DFT results

At the r2SCAN level, BrC4IS2Sc8 (Pmm2, #25) shows a shear modulus of 71 GPa and a modulus of elasticity of 174 GPa.
According to r2SCAN, Re4Ta3Ti (R-3m, #166) has a shear modulus of 136 GPa and a modulus of elasticity of 352 GPa.
According to r2SCAN, Zr3Au2C2 (R-3m) has a shear modulus of 90 GPa and a modulus of elasticity of 227 GPa.
At the PBEsol level, AuNb3 (P4/nmm, #129) shows a shear modulus of 43 GPa and a modulus of elasticity of 120 GPa.
According to r2SCAN+rVV10, (COS)2(CO2)9 (P-1) has a shear modulus of 4 GPa and a modulus of elasticity of 11 GPa.
At the r2SCAN level, B2FeNb2 (P4/mbm, #127) shows a shear modulus of 169 GPa and a modulus of elasticity of 414 GPa.
According to r2SCAN+rVV10, DyRbSe2 (R-3m, #166) has a shear modulus of 26 GPa and a modulus of elasticity of 66 GPa.
At the r2SCAN level, Ba35PdO36 (Amm2) shows a shear modulus of 28 GPa and a modulus of elasticity of 74 GPa.
At the r2SCAN level, BCsO2 (R-3c, #167) shows a shear modulus of 8 GPa and a modulus of elasticity of 22 GPa.
According to r2SCAN, BHf5N3 (P3m1, #156) has a shear modulus of 145 GPa and a modulus of elasticity of 355 GPa.
At the r2SCAN level, Ba2NbO6Zr (R-3, #148) shows a shear modulus of 42 GPa and a modulus of elasticity of 113 GPa.
At the r2SCAN level, Nb2ReRuAu2 (Pmma) shows a shear modulus of 50 GPa and a modulus of elasticity of 140 GPa.